ZnMg₂O₃ (space group Immm); r2SCAN; density: 4.75 g/cm^3; energy above the lowest-energy combination of other phases: 30 meV/atom; E_coh per atom: 4.73 eV per atom